Ta2ZrC2Si (I4mm) by PET-MAD-S 1.6 (machine-learned potential) => wavenumber of the lowest-lying optical phonon at the Brillouin zone centre (negative if imaginary) 66.76 cm⁻¹
Sr6SnGeNF (F-43m) by SG4 => G_VRH 33.22 GPa, E_Hill 78.26 GPa, elastic stiffness c11 85.01 GPa, elastic stiffness c12 18.23 GPa, elastic stiffness c44 33.11 GPa, Poisson's ratio (Voigt–Reuss–Hill average) 0.178
Rh2Cu3 (I4/mmm) by rev-vdW-DF2+SOC (remark: doubtful) => net spin moment 0.17 μ_B/atom
Sb4Te4SeS (P2/m) by r²SCAN+rVV10 (remark: doubtful: the gap is so narrow that the bands may be inverted) => effective mass of electrons 0.08 mₑ
Al4N2PSb (Pm), uniaxial strain ∥ [001]: +1.5% by HSE12 => theoretical bandgap energy 0.00 eV
Cu2GaAlS4 (I-42m) by PBEsol => wavenumber of the lowest-lying optical phonon at the Brillouin zone centre (negative if imaginary) 88.93 cm⁻¹
ScCoC2 (Amm2) by PET-OMAD-S (machine-learned potential) => atomic volume 10.1 A^3/atom
ScFeO3 (Amm2) by HSEsol (remark: not the ground state) => theoretical bandgap energy 2.50 eV
ScI3 (R-3) by HSE06+D3 (remark: without LO-TO splitting) => highest phonon wavenumber at q = 0 (without LO–TO splitting) 261 cm⁻¹
Cs3KH4O4 (P1) by SevenNet-0 (machine-learned potential) => transverse elastic wave velocity in the polycrystal 1.606 km s⁻¹, Debye temperature ΘD from the average sound velocity 202.6 K
Ta2NbPd (P4/mmm) by r²SCAN+SOC => atomic volume 17.1 A^3/atom
ScAu4 (I4/m) by SG4 => atomic volume 17.2 A^3/atom
SnHgSe2 (R3m) by rVV10 (remark: without LO-TO splitting) => highest phonon wavenumber at q = 0 (without LO–TO splitting) 181 cm⁻¹
GdVO4 (I4_1/amd) by HSE06 => largest single-site spin moment (m_max) 6.949 Bohr magnetons
SrAgRhH6 (F-43m) by sX-LDA => theoretical lowest direct bandgap 4.417 eV
Ca2ScBiO6 (R-3) by r²SCAN (remark: without LO-TO splitting) => highest phonon wavenumber at q = 0 (without LO–TO splitting) 694 cm⁻¹
NaBC (P6_3/mmc), (0001)-plane biaxial strain: +1.5% by PBEsol (remark: without LO-TO splitting) => highest phonon wavenumber at q = 0 (without LO–TO splitting) 1002 cm⁻¹
Sc3Bi2S (Immm) by r²SCAN => mass density 6.767 g/cm³, average distance from each atom to its closest neighbor 2.795 Å, lattice parameter a 3.993 Å, unit-cell edge length b 5.830 Å, lattice parameter c 12.33 Å, mean bond length between the Bi site and its 6 nearest neighbours 2.963 Å
anti-CdCl2-type Y2C, shear strain of +4.5% between the [11-20] and [1-100] directions by r²SCAN => average distance from each atom to its closest neighbor 2.456 Å, shortest C–X distance (X in the first shell) 2.456 Å, maximum distance from C to its first-shell neighbors 2.517 Å
Nb2V2CN3 (Pm) by LDA (remark: doubtful: it includes the strain energy of another functional's geometry) => formation energy -1.10 eV/atom
Be2Zn4Se2Te3S (Cm) by PET-OMat-S (machine-learned potential) => G_VRH 30.07 GPa, E_Hill 76.20 GPa, largest normal-mode wavenumber at the simulation cell's Brillouin-zone center 517.9 cm⁻¹, alloy formation enthalpy from the P3m1 parent compounds BeZn2SeTe2 and BeZn2SeS2 4.119 meV per atom, Poisson's ratio (Voigt–Reuss–Hill average) 0.267, polycrystalline P-wave velocity 4.355 km s⁻¹
NbCu (P4/mmm) by LDA => formation energy 0.09 eV/atom
BaZn2GeAl (I4mm) by PBEsol => in-plane ρλ product 17.32 10⁻¹⁶ Ω m², out-of-plane (c-axis) ρλ product 20.27 10⁻¹⁶ Ω m², Poisson's ratio (Voigt–Reuss–Hill average) 0.232, polycrystalline P-wave velocity 4.354 km s⁻¹, transverse elastic wave velocity in the polycrystal 2.573 km s⁻¹, Debye temperature ΘD from the average sound velocity 306.4 K
Y2ZrRh3 (P-3m1) by BLYP (remark: doubtful: it includes the strain energy of another functional's geometry) => formation energy -0.90 eV/atom